r2SCAN+rVV10 with HSE06 band edges gives Pnma CaH2(001) on P42/mnm SnO2(101) a valence band offset (CaH2 relative to SnO2) of 0.834 eV and a conduction band offset (CaH2 relative to SnO2) of 2.11 eV.
r2SCAN+rVV10 with HSE06 band edges gives a monoclinic LaTaO4(001)/cubic SrTiO3(110) heterostructure, fit 2 a valence band offset (LaTaO4 relative to SrTiO3) of 0.683 eV and a conduction band offset (LaTaO4 relative to SrTiO3) of 2.35 eV.
r2SCAN+rVV10 with HSE06 band edges gives a tetragonal TeO2(101)/zircon-type HfSiO4(110) heterostructure a valence band offset (TeO2 relative to HfSiO4) of 1.47 eV and a conduction band offset (TeO2 relative to HfSiO4) of -1.70 eV.
r2SCAN+rVV10 with HSE06 band edges gives a tetragonal CsN3(110)/tetragonal SnO2(101) heterostructure a valence band offset (CsN3 relative to SnO2) of 2.29 eV and a conduction band offset (CsN3 relative to SnO2) of 4.84 eV.
r2SCAN+rVV10 with HSE06 band edges predicts that R3m InSe(0001) on I-42d AgInS2(101) has a valence band offset (InSe relative to AgInS2) of 0.402 eV and a conduction band offset (InSe relative to AgInS2) of 0.0723 eV.
r2SCAN+rVV10 with HSE06 band edges gives a proustite Ag3AsS3(11-20)/cubic C(111) heterostructure a valence band offset (Ag3AsS3 relative to C) of 1.34 eV and a conduction band offset (Ag3AsS3 relative to C) of -2.19 eV.
r2SCAN+rVV10 with HSE06 band edges predicts that Fm-3m Ar(100) on Pbcn MgTe2O5(001), fit 2 has a valence band offset (Ar relative to MgTe2O5) of -5.84 eV and a conduction band offset (Ar relative to MgTe2O5) of 1.30 eV.
r2SCAN+rVV10 with HSE06 band edges gives a tetragonal MgF2(110)/β-BaO2H2(001) heterostructure a valence band offset (MgF2 relative to BaO2H2) of -2.85 eV and a conduction band offset (MgF2 relative to BaO2H2) of 0.299 eV.